Simulation summary

[HSE06-D3(BJ)//r²SCAN+rVV10] low-cristobalite SiO2(101) carrying 4.9 single (Q³) SiOH groups per 100 Å², reaction Ge-O-H* + TiCl4 → Ge-O-TiCl3* + HCl (next cycle's ligand exchange; following O-H* + GeCl4 → O-GeCl3* + HCl and then O-GeCl3* + H2O → O-GeCl2(OH)* + HCl and then O-GeCl2(OH)* + H2O → O-GeCl(OH)2* + HCl and then O-GeCl(OH)2* + H2O → O-Ge(OH)3* + HCl; the grafted Ge is bonded to one O of the surface), 1.63 nm² cell (remark: not checked against measurements): reactant Ead (negative for exothermic adsorption) = -0.86 eV, ΔE_rxn (separated reactants → separated products) = -0.35 eV, ΔE_rxn from separated reactants to products still adsorbed on the surface = -0.87 eV, gaseous product desorption energy = 0.53 eV
[r²SCAN+rVV10] silicon (100) surface in the 2×1 reconstruction with one fluorine atom at each end of every dimer, etch step (*Si)2(*SiF)SiF + CF3(g) → (*Si)(*SiF)SiF(CF3) + *Si• (CF3• breaking the Si-Si back bond), 1.18 nm² cell (remark: not checked against measurements): initial-state adsorption energy Ead (negative for binding) = -0.30 eV, energy change on forming the product from the separated reactants = -0.64 eV